Computed values

crystal	space group	method	remark	formation enthalpy [eV/atom]
Mn3SSe3Zn	Pm	AM05	doubtful: it includes the strain energy of another functional's geometry	-0.3
MoNiSi2	Pmn21	PBE	-	-0.3